{"compound": "Al4CO4", "space_group": "Cmc21", "system": "+2% uniaxial strain along [010]", "method": "r²SCAN", "calculated lowest direct bandgap [eV]": 4.451}
{"compound": "PbBi2O4", "space_group": "R-3m", "method": "HSE", "calculated lowest direct bandgap [eV]": 2.912}